First-principles data

the H-transfer step from adsorbed CH₃C(C)CC(CH)CH₂ to the Ru(101̄5) surface, CH₃C(C)CC(CH)CH₂* → CH₂C(C)CC(CH)CH₂* + H* was studied in harmonic transition-state theory on rev-vdW-DF2 (remark: this method missed its lab check on barriers), where its log10 of the rate constant of the forward reaction in s⁻¹ at 200 °C equals 9.0, its log10 of the rate constant of the forward reaction in s⁻¹ at 300 °C equals 9.6, its log10 of the rate constant of the forward reaction in s⁻¹ at 400 °C equals 10.0 and its lg(k_rev/s⁻¹) at 300 °C, site-normalised, unit coverages equals 6.2.
the reaction Rh(acac)3* → Rh(CH3C(O)CHC(CH2)O)(acac)2* + H* on Rh(111) precovered with 5.1 O per nm² (1.57 nm² cell, acac: acetylacetonate) was studied in harmonic transition-state theory on RPBE//rev-vdW-DF2 (remark: may be too fast, as any rise to the separated fragments isn't counted; the reactant is unbound in this method, so this means little), where its log10 of the rate constant of the forward reaction in s⁻¹ at 200 °C equals 9.2, its log10 of the rate constant of the forward reaction in s⁻¹ at 300 °C equals 9.8 and its log10 of the rate constant of the forward reaction in s⁻¹ at 400 °C equals 10.3.
Within harmonic transition-state theory on RPBE//rev-vdW-DF2, CH₂CNCH* dissociation to CHCNCH* + H* on the IrAl(110) surface exposing both Al and Ir is found to have a log10 of the rate constant of the forward reaction in s⁻¹ at 200 °C of 7.8, a log10 of the rate constant of the forward reaction in s⁻¹ at 300 °C of 8.7, a log10 of the rate constant of the forward reaction in s⁻¹ at 400 °C of 9.3 and a lg(k_rev/s⁻¹) at 300 °C, site-normalised, unit coverages of 7.1.
Within harmonic transition-state theory on rev-vdW-DF2, Ta(NH₃)Br(ads) → Ta(NH₂)Br(ads) + H(ads) on ε-TaN(101̄1) (N termination) (remark: this method missed its lab check on barriers) is found to have a log10 of the rate constant of the forward reaction in s⁻¹ at 200 °C of 7.7, a log10 of the rate constant of the forward reaction in s⁻¹ at 300 °C of 8.5, a log10 of the rate constant of the forward reaction in s⁻¹ at 400 °C of 9.0 and a lg(k_rev/s⁻¹) at 300 °C, site-normalised, unit coverages of -5.1.
CH₃O* dissociation to CH₃* + O* on the CoSi(100) surface exposing both Co and Si was studied in harmonic transition-state theory on r2SCAN+rVV10//rev-vdW-DF2 (remark: the same calculation in rev-vdW-DF2 missed its lab check on barriers; the energy of spin polarization is rev-vdW-DF2's; the slab's lower magnetic state isn't used), where its log10 of the rate constant of the forward reaction in s⁻¹ at 200 °C equals -3.0, its log10 of the rate constant of the forward reaction in s⁻¹ at 300 °C equals -0.2 and its log10 of the rate constant of the forward reaction in s⁻¹ at 400 °C equals 1.8.
Within harmonic transition-state theory on r2SCAN+rVV10//rev-vdW-DF2, MoO(NH₃)Cl₄(ad) → MoO(NH₃)Cl₃(ad) + Cl(ad) on β-Mo₂N(001) (Mo/N-terminated) (remark: the same calculation in rev-vdW-DF2 missed its lab check on barriers) is found to have a log10 of the rate constant of the forward reaction in s⁻¹ at 200 °C of 8.2, a log10 of the rate constant of the forward reaction in s⁻¹ at 300 °C of 8.8, a log10 of the rate constant of the forward reaction in s⁻¹ at 400 °C of 9.3 and a lg(k_rev/s⁻¹) at 300 °C, site-normalised, unit coverages of -12.9.
the reaction Zn(C2H5)(dmap)* → Zn(dmap)* + C2H5* on Ni(111) (dmap: 1-dimethylamino-2-propoxide) was studied in harmonic transition-state theory on optB88-vdW//rev-vdW-DF2 (remark: the same calculation in rev-vdW-DF2 missed its lab check on barriers), where its log10 of the rate constant of the forward reaction in s⁻¹ at 200 °C equals 8.8, its log10 of the rate constant of the forward reaction in s⁻¹ at 300 °C equals 9.4, its log10 of the rate constant of the forward reaction in s⁻¹ at 400 °C equals 9.8, its lg(k_rev/s⁻¹) at 300 °C, site-normalised, unit coverages equals 8.3 and its log10 of the probability of reaction per surface impingement from the gas at 300 °C equals 0.0.
Within harmonic transition-state theory on RPBE//rev-vdW-DF2, the Br-transfer step from adsorbed SiBr₂(CH₃)₂ to the Mo(110) surface, SiBr₂(CH₃)₂* → SiBr(CH₃)₂* + Br* (remark: the barrier may be too low, as DFT didn't follow the whole path; the reactant is unbound in this method, so this means little) is found to have a log10 of the rate constant of the forward reaction in s⁻¹ at 200 °C of 9.4, a log10 of the rate constant of the forward reaction in s⁻¹ at 300 °C of 9.9 and a log10 of the rate constant of the forward reaction in s⁻¹ at 400 °C of 10.3.
the reaction MoCl* + H* → Mo* + HCl* on Mo/Si-terminated tetragonal MoSi2(110) was studied in harmonic transition-state theory on r2SCAN+rVV10//rev-vdW-DF2 (remark: the same calculation in rev-vdW-DF2 missed its lab check on barriers; a lower minimum lies just before the saddle), where its log₁₀(k1/s⁻¹), forward step, per site with θ = 1 for each adsorbed reactant, T = 200 °C equals -11.2, its log₁₀(k1/s⁻¹), forward step, per site with θ = 1 for each adsorbed reactant, T = 300 °C equals -7.1 and its log₁₀(k1/s⁻¹), forward step, per site with θ = 1 for each adsorbed reactant, T = 400 °C equals -4.2.
Within harmonic transition-state theory on optB88-vdW//rev-vdW-DF2, the reaction Ti(N(CH3)2)4* + H* → Ti(N(CH3)2)3* + HN(CH3)2* on Al-terminated Al3Ti(110) (remark: the same calculation in rev-vdW-DF2 missed its lab check on barriers; only an estimate, as no saddle converged) is found to have a log₁₀(k1/s⁻¹), forward step, per site with θ = 1 for each adsorbed reactant, T = 200 °C of 3.8, a log₁₀(k1/s⁻¹), forward step, per site with θ = 1 for each adsorbed reactant, T = 300 °C of 5.6, a log₁₀(k1/s⁻¹), forward step, per site with θ = 1 for each adsorbed reactant, T = 400 °C of 6.8 and a lg(k_rev/s⁻¹) at 300 °C, site-normalised, unit coverages of -4.1.
SiI₄* → SiI₃* + I* on the Si-terminated C54-TiSi₂(111) surface was studied in harmonic transition-state theory on RPBE//rev-vdW-DF2 (remark: the saddle is mainly another motion than the bond's breaking; the reactant is unbound in this method, so this means little), where its log10 of the rate constant of the forward reaction in s⁻¹ at 200 °C equals 10.5, its log10 of the rate constant of the forward reaction in s⁻¹ at 300 °C equals 10.9 and its log10 of the rate constant of the forward reaction in s⁻¹ at 400 °C equals 11.1.
Within harmonic transition-state theory on rev-vdW-DF2, the reaction AlCpI2* → AlI2* + (Cp)* on Al-terminated γ-TiAl(110) (remark: this method missed its lab check on barriers; no saddle was found on the path) is found to have a log10 of the rate constant of the forward reaction in s⁻¹ at 200 °C of 5.7, a log10 of the rate constant of the forward reaction in s⁻¹ at 300 °C of 7.2, a log10 of the rate constant of the forward reaction in s⁻¹ at 400 °C of 8.3, a lg(k_rev/s⁻¹) at 300 °C, site-normalised, unit coverages of 4.8 and a log10 of the probability of reaction per surface impingement from the gas at 300 °C of 0.0.